GeSi13 [R3m, #160] (+1% biaxial strain in the (0001) plane) was studied in optB88-vdW, where its hole mass (harmonic mean over directions) equals 0.219 m_e.
hexagonal InGaO3 (at 6 GPa) was studied in DFT-PBEsol, where its lowest optical phonon at the zone centre (negative if imaginary) equals 83.98 cm⁻¹, its mean electronic relative permittivity equals 4.409 and its long-wavelength refractive index (mean over directions) equals 2.100.
TaVSn2S6TeSe [P3m1, #156] (+1.6% biaxial strain in the (0001) plane) was studied in HSEsol, where its net magnetic moment equals 0.13 μB per atom.
Ta3MoO6 [R3, #146] (+0.5% uniaxial strain along [0001]) was studied in DFT-PBE, where its density of states within about 0.2 eV of the Fermi level equals 0.533 states/eV per atom.